Simulation summary

| compound | space group | method | largest local magnetic moment (spin contribution) [μB] | MAE per atom (> 0 for easy axis) [meV per atom] | magnetocrystalline anisotropy energy density (positive for an easy axis) [MJ/m³] | local orbital moment on the most magnetic species [μB] |
|---|---|---|---|---|---|---|
| orthorhombic chromium sulfide chloride | Pmmn | rev-vdW-DF2 | 2.884 | -0.008 | -0.067 | -0.021 |